First-principles data

Crystal	System	Functional	Remark	d(Ru–Co_ads) [angstrom]
bare RuAl(110)	surface Ru atom (bonded to 6 Al and 4 Ru, and to 2 C and Co of the adsorbate; 0.3 Å above the adsorbate-free surface's top heavy atom; one of 2 alike) beside intact adsorbed CoCp2, coverage 1.00 per nm²	r2SCAN+rVV10	partly dissociated, with a bond stretched by over 18%; at best metastable, as a reacted form is lower	2.87